Computed values

formula; space group; system; method; contact hyperfine field at Fe [T]
thorium iron silicide (ThFe₂Si₂); I4/mmm; element: Fe; r2SCAN, contact part; 7.10
radium iron oxide (RaFeO₃); P-3m1; element: Fe; r2SCAN, contact part; 25.5